{"compound": "amorphous Ga-Zn mixed oxide with a molar Ga-to-Zn ratio of 1:5", "system": "Zn atom (bonded to 4 O at 1.96 to 2.04 Å) (the higher in coupling of 2 such), no defects, quench #5", "method": "LAK on r²SCAN geometries", "remark": "such values missed their lab check; a learned potential made the glass", "quadrupole coupling C_Q of ⁶⁷Zn [MHz]": 43.2}